Crystal  Symmetry  Case  Theory  Vacuum work function [eV]
AlPtRuZn(1 1 0)  F-43m  8.5 Å film  DFT-PBEsol  4.89
SrAuAg  Pnma  (110) surface, 4.0 Å film  DFT (r2SCAN)  2.99
Ir<sub>2</sub>MgTi<sub>2</sub>  -  thin (101)-oriented layer, about 11 Å thick (on the ordered crystal's own axes), with Co for the outermost Ir  optB88-vdW  3.82
CuIn<sub>2</sub>Ni<sub>2</sub>  -  thin (11-20)-oriented layer, about 8 Å thick (on the ordered crystal's own axes)  DFT-PBEsol  4.47